First-principles data

At the DFT-HSE06 level, SrHfP2 in R3m shows a DOS within ~0.2 eV of EF of 0.062 states/eV per atom.
According to v2-sregTM, the (100) surface of BaGa in I4/mmm (3.7 Å film) has a DOS within ~0.2 eV of EF of 1.376 states/eV per atom.
At the DFT-PBEsol level, the (100) surface of paramontroseite vanadium dioxide (9.3 Å film) shows a DOS within ~0.2 eV of EF of 0.422 states/eV per atom, an electron spin polarization in an energy window around EF of 95.67 % and a highest spin moment of any atom of 0.977 Bohr magnetons.
At the DFT-r2SCAN level, ZrTiN in C2/m shows a DOS within ~0.2 eV of EF of 0.759 states/eV per atom.